Q: What does rev-vdW-DF2 give for Hf(CH3O)(CH3)* → Hf(CH3)* + CH3O* on Hf/N-terminated HfN(100)?
A: The Hf-O distance in the transition state (breaking bond) is 3.49 Å, the magnitude of the transition state's imaginary frequency (rigid slab) is 86 cm-1, the net Bader charge on the adsorbate in the transition state is -0.65 e and the zero-point correction to the forward barrier is -0.05 eV.